First-principles data

Crystal; System; Method; Remark; Minimum adsorbate–surface Si–Mo distance [Å]; Minimum adsorbate–surface H–Mo distance [Å]; Longest intra-adsorbate Si-H bond length [Å]
SiH3* on Cl-precovered Mo(110), 5.3 Cl nm⁻²; slab cell with a surface area of 1.12 nm²; rev-vdW-DF2; the layer rearranges into a higher form than its reference, and a lower one may exist; 2.46; 1.81; 1.82